DFT results

Si2GeC (P-4m2)
functional: LDA
remark: doubtful: the cell and its end members may not have kept one structure
mixing enthalpy with respect to F-43m SiC and F-43m SiGe: 419.4 meV/atom

Si4GeC3 (P-43m)
functional: PBE
remark: doubtful: it includes the strain energy of another functional's geometry
mixing enthalpy with respect to F-43m SiC and F-43m SiGe: 401.8 meV/atom